Calculated properties

PdAsS (space group P213), Br substituting for S, 1 in 8; r2SCAN+SOC (remark: doubtful: it includes the strain energy of another functional's geometry); substitution energy: 0.8 eV